* SiC in F-43m, interstitial Li at the extrinsic stacking fault on (111), charge +1: PBEsol on r2SCAN geometries (remark: not checked against measurements) ΔE_seg (most stable site in or adjacent to the polar fault vs. the side where the guest is lower in energy, < 0 if bound) 0.124 eV
* AlN in P63mc, C on Al's site at the inversion domain boundary of the type IDB* on (10-10), charge +1: PBEsol on r2SCAN geometries (remark: not checked against measurements) segregation energy at the site closest to the fault plane (negative = bound) -0.152 eV, ΔE_seg (most favorable site near the fault, negative = segregation favored) -0.189 eV
* ZnO in P6₃mc, hexagonal, substitutional Be solute on the Zn site at the (0001) growth fault (I1), charge state 0: PBEsol on r2SCAN geometries (remark: not checked against measurements) segregation energy at the site closest to the fault plane (negative = bound) 0.013 eV, ΔE_seg (most favorable site near the fault, negative = segregation favored) 0.000 eV
* Ni-terminated δ-Ni₂Si(100) with In substituted for one Si atom 3.1 Å below the surface, b < a < c setting: rev-vdW-DF2 (remark: this method missed its lab check on pure metals) ΔE_seg (this site minus the equivalent site at 3.5 Å depth) 0.09 eV
* Ru in P6₃/mmc, hexagonal, lithium on the ruthenium sublattice at the γus configuration for (101̄0) slip by 1/3[1̄21̄0]: RPBE on r2SCAN geometries (remark: not checked against measurements) segregation energy at the site closest to the fault plane (negative = bound) -0.408 eV, ΔE_seg (most favorable site near the fault, negative = segregation favored) -0.474 eV
* Ge in P6₃/mmc, hexagonal, Hf substituting for Ge at the I3-type (T2) stacking fault on the (0001) plane, charge state 0: r2SCAN (VASP) (remark: not checked against measurements) segregation energy at the site closest to the fault plane (negative = bound) 0.103 eV, ΔE_seg (most favorable site near the fault, negative = segregation favored) 0.088 eV, change in fault energy per 1% of sites, estimated for a dilute random solid solution 9.2 mJ/m²
* W in Im-3m, Fe on W's site at the top of the slip by 1/2[11-1] on (112): RPBE on r2SCAN geometries (remark: not checked against measurements) segregation energy at the site closest to the fault plane (negative = bound) -0.584 eV
* Si in Fd3̄m, cubic, arsenic on a silicon site at a coherent twin boundary (CTB) on (111), charge state +1: HSE06 on r2SCAN geometries (VASP) (remark: not checked against measurements) segregation energy at the site closest to the fault plane (negative = bound) -0.013 eV